Calculated properties

Formula & Space group & Theory & Remark & Energy of mixing ΔE_mix (reference states: In2GeSTe2 and In2SiSTe2, both in space group I4mm) [meV atom⁻¹] \\
\hline
orthorhombic ordered In2Si0.5Ge0.5STe2 & Amm2 & PET-OMAD-S (machine-learned potential) & doubtful: the cell and its end members may not have kept one structure & 2.895 \\